Pd3Cu2Ge (Cmmm), -1% uniaxial strain along [010]; DFT (r2SCAN) (remark: without LO-TO splitting); maximum zone-center phonon frequency (no LO-TO splitting) 218 cm^-1
BaPdO3 (C2/m); vdW-DF (remark: without LO-TO splitting); maximum zone-center phonon frequency (no LO-TO splitting) 541 cm^-1
ordered In0.25Ga0.5Al0.25Sb (Amm2, No. 38), -1% biaxial strain in the (100) plane; DFT (PBEsol) (remark: without LO-TO splitting); maximum zone-center phonon frequency (no LO-TO splitting) 315 cm^-1
GeNbPd (I4/mmm, No. 139); MACE-MPA-0 (machine-learned potential) (remark: without LO-TO splitting); maximum zone-center phonon frequency (no LO-TO splitting) 235 cm^-1
Ba2AuIn3 (Cm), at 8 GPa; DFT (PBEsol) (remark: without LO-TO splitting); maximum zone-center phonon frequency (no LO-TO splitting) 175 cm^-1
GaMo (Cmcm, No. 63); DFT (r2SCAN) (remark: without LO-TO splitting); maximum zone-center phonon frequency (no LO-TO splitting) 270 cm^-1
BeCu2SiTe4 (I-42m, No. 121); DFT (r2SCAN) (remark: without LO-TO splitting); maximum zone-center phonon frequency (no LO-TO splitting) 460 cm^-1
H4PtSr (Immm, No. 71); DFT (PBEsol) (remark: without LO-TO splitting); maximum zone-center phonon frequency (no LO-TO splitting) 2097 cm^-1
ordered Cs1.5Rb0.5Te (P-4m2, No. 115); r²SCAN+D3(BJ) (remark: without LO-TO splitting); maximum zone-center phonon frequency (no LO-TO splitting) 83 cm^-1
Cl6RuZr (P31m, No. 157); vdW-DF2 (remark: without LO-TO splitting); maximum zone-center phonon frequency (no LO-TO splitting) 318 cm^-1
AuS2Y (R-3m, No. 166); DFT (PBEsol) (remark: without LO-TO splitting); maximum zone-center phonon frequency (no LO-TO splitting) 407 cm^-1
C4CaN4S4Sn (C2, No. 5); DFT (PBEsol) (remark: without LO-TO splitting); maximum zone-center phonon frequency (no LO-TO splitting) 2022 cm^-1
GeCl3 (R-3), on the lattice of SiCl3; rVV10 (remark: without LO-TO splitting); maximum zone-center phonon frequency (no LO-TO splitting) 401 cm^-1
K2Se4TlV (I-42m, No. 121), +2% uniaxial strain along [001]; DFT (r2SCAN) (remark: without LO-TO splitting); maximum zone-center phonon frequency (no LO-TO splitting) 372 cm^-1
In3AlN3As (Cm); DFT (PBEsol) (remark: without LO-TO splitting); maximum zone-center phonon frequency (no LO-TO splitting) 635 cm^-1
PRuSr (P4/nmm, No. 129); DFT (r2SCAN) (remark: without LO-TO splitting); maximum zone-center phonon frequency (no LO-TO splitting) 366 cm^-1
Ge3S5Se (Cm, No. 8); PET-MAD-S 1.6+D3(BJ) (machine-learned potential) (remark: without LO-TO splitting); maximum zone-center phonon frequency (no LO-TO splitting) 392 cm^-1
ordered Hg0.375Cd0.625S (R3m, No. 160); DFT (PBEsol) (remark: without LO-TO splitting); maximum zone-center phonon frequency (no LO-TO splitting) 292 cm^-1
ordered Ga0.2Al0.8P0.2As0.8 (Imm2, No. 44), at 6 GPa; DFT (r2SCAN) (remark: without LO-TO splitting); maximum zone-center phonon frequency (no LO-TO splitting) 469 cm^-1
Pb5S2Te3 (C2/m); DFT-LDA (remark: without LO-TO splitting); maximum zone-center phonon frequency (no LO-TO splitting) 208 cm^-1
GeSn6C (P3m1), -1.2% biaxial strain in the (0001) plane; DFT (r2SCAN) (remark: without LO-TO splitting); maximum zone-center phonon frequency (no LO-TO splitting) 516 cm^-1
Mn2FeSi (F-43m); HSE03 (remark: not the ground state; doubtful; without LO-TO splitting); maximum zone-center phonon frequency (no LO-TO splitting) 270 cm^-1
Ba2CuZn (R3m), at 3 GPa; hybrid DFT (HSE06) (remark: without LO-TO splitting); maximum zone-center phonon frequency (no LO-TO splitting) 167 cm^-1
laitakarite (Bi4SSe2), at 1.5 GPa; DFT-LDA (remark: without LO-TO splitting); maximum zone-center phonon frequency (no LO-TO splitting) 217 cm^-1
scandium sesquisulfide (R-3c, No. 167); DFT (PBEsol) (remark: without LO-TO splitting); maximum zone-center phonon frequency (no LO-TO splitting) 344 cm^-1
AgLi2PS4 (I-42m), +4.5% shear strain between [100] and [001]; PET-OMat-S (machine-learned potential) (remark: without LO-TO splitting); maximum zone-center phonon frequency (no LO-TO splitting) 510 cm^-1
C2VZr (P6_3/mmc, No. 194); MACE-MPA-0 (machine-learned potential) (remark: doubtful: it relaxed to a cell whose proportions differ from the given one's by over 8%; without LO-TO splitting); maximum zone-center phonon frequency (no LO-TO splitting) 563 cm^-1
Cu4MgSn (F-43m, No. 216); DFT (PBEsol) (remark: without LO-TO splitting); maximum zone-center phonon frequency (no LO-TO splitting) 317 cm^-1
Ag2S3SeSnZn (Cm, No. 8); PET-OMAD-S+D3(BJ) (machine-learned potential) (remark: without LO-TO splitting); maximum zone-center phonon frequency (no LO-TO splitting) 337 cm^-1
NaOsF6 (R-3); SevenNet-0 (machine-learned potential) (remark: without LO-TO splitting); maximum zone-center phonon frequency (no LO-TO splitting) 628 cm^-1
tungsten mononitride (Pnma, No. 62); DFT (r2SCAN) (remark: without LO-TO splitting); maximum zone-center phonon frequency (no LO-TO splitting) 639 cm^-1
Al2LaZn2 (I4/mmm, No. 139); DFT (PBEsol) (remark: without LO-TO splitting); maximum zone-center phonon frequency (no LO-TO splitting) 273 cm^-1